[DFT-PBE] HfSiC2 in P63mc, (10-10) surface, 5.8 Å film: E_surf = 1.49 J/m²
[DFT-r2SCAN] Ga2NP in P3m1, (11-20) surface, 5.3 Å film (remark: doubtful: it includes the strain energy of another functional's geometry): E_surf = 0.70 J/m²
[PET-OMAD-S (machine-learned potential)] tetragonal ordered PbS₀.₅Se₀.₅(110) surface in P4/mmm, t_film = 12.0 Å: E_surf = 0.20 J/m²
[DFT-r2SCAN] Mg5S3Te2 in I-4m2, (100) surface, 8.6 Å film (remark: doubtful: it includes the strain energy of another functional's geometry): E_surf = 0.48 J/m²
[DFT-PBE] NiAs-type manganese antimonide(101̄0) surface in P6₃/mmc, t_film = 14.2 Å: E_surf = 0.80 J/m²
[DFT-PBEsol] monoclinic Sn₂Sb₂Te₅(010) surface in Cm, t_film = 9.3 Å: E_surf = 0.28 J/m²
[DFT-PBEsol] orthorhombic Li₂AgCl₃(010) surface in Immm, t_film = 13.1 Å: E_surf = 0.17 J/m²
[DFT-PBEsol] trigonal AgInSn(112̄0) surface in P3m1, t_film = 8.4 Å: E_surf = 0.43 J/m²
[DFT-r2SCAN] hexagonal ZrTiInN(112̄0) surface in P6̄m2, t_film = 6.4 Å (remark: doubtful: it includes the strain energy of another functional's geometry): E_surf = 1.69 J/m²
[DFT-PBEsol] α-cristobalite germania(100) surface in P4₁2₁2, t_film = 7.4 Å: E_surf = 0.42 J/m²
[DFT (LDA)] rhombohedral InScO₃(112̄0) surface in R3c, t_film = 10.9 Å (remark: doubtful: it includes the strain energy of another functional's geometry): E_surf = 1.65 J/m²
[DFT-r2SCAN] C40 niobium disilicide(0001) surface, t_film = 11.0 Å (remark: doubtful: it includes the strain energy of another functional's geometry): E_surf = 2.41 J/m²
[DFT-PBEsol] cubic BaMg₂Tl(110) surface in Fm3̄m, t_film = 8.1 Å: E_surf = 0.53 J/m²
[DFT-PBEsol] NiSi2 in Fm-3m, (110) surface, 3.8 Å film: E_surf = 1.46 J/m²
[EAM (force field)] AlCu in P4/mmm, (110) surface, 3.9 Å film: E_surf = 1.46 J/m²
[DFT-PBEsol] cubic manganese diselenide(001) surface in Pa3̄, t_film = 8.7 Å (remark: not the ground state): E_surf = 0.73 J/m²